First-principles data

rutile TiO2 in P42/mnm, +3.6% biaxial strain in the (001) plane by GFN1-xTB (tight binding) => total energy per atom referenced to zero strain 15.53 meV per atom, average in-plane stress (tensile positive) 6.882 GPa